According to DFT-r2SCAN, monoclinic La6NiRu2 in C2/m has a mean Bader atomic volume of lanthanum of 31.8 Å3, a mean Bader atomic volume of nickel of 27.5 Å3 and a mean Bader atomic volume of ruthenium of 32.0 Å3.
According to DFT-r2SCAN, monoclinic Sr2GaGe6 in C2/m has a ΔEf of -0.35 eV atom⁻¹.
At the r²SCAN+rVV10 level, C11H15N5OS2 in P-1 shows a first-neighbor distance r(C–H) of 1.08 angstrom, a first-neighbor distance r(C–O) of 1.21 angstrom, a first-neighbor distance r(C–N) of 1.30 angstrom, a nearest-neighbour spacing d(C–C) of 1.49 angstrom and a first-neighbor distance r(C–S) of 1.73 angstrom.
According to DFT-r2SCAN, orthorhombic AcBS3 in Pna21 has a mh* along c of 2.2 m_0, a hole effective mass along the b axis of 6.1 m_0 and a mh* (∥ a) of 6.1 m_0.